[PBEsol] AlB5N6 (R3), at 4 gigapascals: hole mass (harmonic mean over directions) = 0.758 m_e
[PBE] indium aluminum gallium selenide In6AlGaSe8 (Amm2): hole mass (harmonic mean over directions) = 0.476 m_e
[PBE] GeBiInS4, two-dimensional structure: hole mass (harmonic mean over directions) = 0.762 m_e
[rev-vdW-DF2] WMoS3Se (P3m1), +2% biaxial strain in the (0001) plane: hole mass (harmonic mean over directions) = 0.698 m_e, energy relative to the unstrained cell = 11.47 meV/atom, mean in-plane stress, positive in tension = 4.956 GPa
[PBE] mercury zinc sulfide HgZn4S5 (I-4m2): hole mass (harmonic mean over directions) = 0.331 m_e
[r2SCAN+D4] Al2PAs (R3m), -1.5% axial strain in the [0001] direction: hole mass (harmonic mean over directions) = 0.313 m_e, energy relative to the unstrained cell = 2.327 meV/atom, uniaxial stress, positive in tension = -2.297 GPa
[PBE+D3(BJ)] W4Se7Te (Cm), (100)-plane biaxial strain: +2.4%, cell clamped out of plane: hole mass (harmonic mean over directions) = 0.805 m_e, energy relative to the unstrained cell = 15.52 meV/atom, mean in-plane stress, positive in tension = 4.904 GPa
[optB88-vdW] lead zirconium tin oxide Pb2ZrSnO6 (Pmm2), biaxially strained by -1% in the (001) plane: hole mass (harmonic mean over directions) = 0.664 m_e
[PBE+D3(BJ)] cadmium zinc telluride Cd2ZnTe3 (I-4m2), -3% axial strain in the [001] direction: hole mass (harmonic mean over directions) = 0.211 m_e, energy relative to the unstrained cell = 2.523 meV/atom, uniaxial stress, positive in tension = -0.620 GPa
[vdW-DF-cx] Sr2CaHf2O7 (I4mm): hole mass (harmonic mean over directions) = 1.367 m_e
[r2SCAN] SnSiO4 (P2), +0.8% biaxial strain in the (010) plane: hole mass (harmonic mean over directions) = 5.322 m_e
[PBEsol] GeSi2 (Cm): hole mass (harmonic mean over directions) = 0.172 m_e
[r2SCAN+D3(BJ)] cadmium tin oxide CdSn3O4 (P4mm): hole mass (harmonic mean over directions) = 0.918 m_e
[LDA] Bi2Se2ICl (Pmn21): hole mass (harmonic mean over directions) = 0.759 m_e
[LDA] Rb2CaH2Cl2 (P4/mmm) (remark: doubtful): hole mass (harmonic mean over directions) = 1.863 m_e
[PBE] Ag2CO3 (C2/m), on the lattice of Na2CO3: hole mass (harmonic mean over directions) = 1.732 m_e